Simulation summary

Formula & Symmetry & Method & L* & Colour parameter a* & Yellowness (b*) & CIELAB chroma C* \\
\hline
orthorhombic Sc₃Zn₉Ga₂ & Immm & DFT (r2SCAN) & 78 & 0.00 & 4 & 4 \\
MoIr2Zn2 & Cmmm & DFT (r2SCAN) & 82 & 0.00 & 0.00 & 1 \\
MgTiIr4Zn2 & P4/mmm & DFT (r2SCAN) & 77 & -4 & -2 & 4 \\
orthorhombic BaPd₂Ag₁₀ & Fmmm & DFT (r2SCAN) & 83 & 2 & 10 & 10 \\
tetragonal SrZnSb₂ & P4/nmm & r²SCAN+rVV10 & 62 & 4 & -18 & 19 \\
Ba2Au4InGe3 & P-4m2 & DFT (r2SCAN) & 76 & 1 & 2 & 2 \\
hexagonal HfCuGa & P6̄m2 & DFT (r2SCAN) & 75 & 3 & 6 & 7 \\
TiNiGa & P63/mmc & DFT (r2SCAN) & 78 & 0.00 & 2 & 2 \\
orthorhombic La₃Ir₂Si₃ & Cmcm & DFT (r2SCAN) & 75 & -2 & 1 & 2 \\
orthorhombic PdPtSb & Pnma & DFT (r2SCAN) & 76 & 0.00 & 4 & 4 \\
hexagonal Hf₆PtBi₂ & P6̄2m & DFT (r2SCAN) & 78 & 1 & 4 & 4 \\
tetragonal HfZrPd₂Cu₂Ga₂ & P4̄m2 & DFT (r2SCAN) & 73 & 5 & 4 & 6 \\
cubic TiFeAl₂ & F4̄3m & DFT (r2SCAN) & 77 & 2 & 3 & 3 \\
rhombohedral La₃Cu₂Zn₇ & R3̄m & DFT (r2SCAN) & 84 & -3 & 2 & 3 \\
orthorhombic LaPd₄Cu & Cmmm & DFT (r2SCAN) & 81 & 0.00 & 1 & 1 \\
tetragonal TiNi₄Ga₃ & P4/mmm & DFT (r2SCAN) & 77 & -3 & -2 & 3 \\